Q: What does r²SCAN+rVV10 give for the reaction MoCl5 → MoCl4* + Cl* at a full inhibitor layer of trimethoxy(propyl)silane (bound by Si(nPr)(OMe)3 → SiC6H15O3* + ½ H2; 1.9 per nm²) on bare Ru(0001) slab (1.57 nm² of surface per supercell) (remark: not checked against measurements; the inhibitors move aside, over an unknown barrier)?
A: The reaction energy before product desorption, relative to the separated reactants is -4.68 eV.

Task: estimate the DFT-HSE06 result for a nearest-neighbor v_Al–Si_Al pair in alpha-Al2O3 in #167 (charge +1, spin 3/2, about C3 symmetry, nucleus: Al with 6 O at 1.82 to 2.00 Å, 1.93 Å from the atom with the most spin, mean of 3 alike) (remark: the ground state is unsure; the isotropic part lacks core polarization).
Answer: ²⁷Al isotropic hyperfine coupling constant -8.25 MHz and ²⁷Al dipolar hyperfine coupling b (A∥ = a_iso + 2b) 0.46 MHz

Task: estimate the ωB97M-V//ωB97X-D3(BJ) result for the gas-phase dissociation MoCl3(NMe2) → MoCl3 + NMe2 (remark: not checked against measurements).
Answer: bond dissociation energy D_0 2.76 eV

Task: estimate the HSE06 on r²SCAN geometries result for an In atom (bonded to 6 O; 3.40 Å from the defect) at an O vacancy holding one H (charge -1; as H on metal; the missing O was bonded to 1 In and 2 Ga; nearest metals Zn at 1.7 Å, In at 1.8 Å, In at 2.3 Å, In at 2.4 Å and Ga at 3.5 Å) in amorphous 4:1:1 indium-gallium-zinc oxide (remark: such values missed their lab check, which had only other elements; a learned potential made the glass; metals trap two of the electrons, and in HSE06 such forms are almost never as stable as charge +1; the sign means little, as η is near 1).
Answer: C_Q (e²qQ/h) of ¹¹⁵In 122 MHz